Simulation summary

1. Ba3HfZr2As6 in C2/m: SevenNet-0 (machine-learned potential) bulk modulus 57 GPa
2. Ba2AuP in R3m: r²SCAN shear modulus (Hill average) 13.67 GPa, Young's modulus (Hill average) 35.11 GPa, elastic constant C11 46.01 GPa, elastic constant C12 20.22 GPa, elastic constant C13 16.66 GPa
3. Co3Cu in P-6m2, biaxially strained by +1.6% in the (0001) plane: rSCAN magnetic moment 1.3 μB/atom
4. Mn4Pt4Ni in I4/mmm: GGA-PBEsol (remark: not the ground state) formation energy -0.1 eV/atom